Computed values

- α-cristobalite SiO2(101) with 4.9 single silanols per nm², band of the Si-O stretch of OH bonded to Si (mixed with the bend of OH bonded to Si; motion of the slab's own bonds; one mode per cell) at the reacting site after the step O-MoOCl3* + H2S → O-MoOCl2(SH)* + HCl (earlier: MoOCl4 binds at O-H and loses Cl as HCl), 1.6 nm² cell: PBEsol (remark: the product may have lower forms) average length of the bonds undergoing the stretching vibration 1.637 angstrom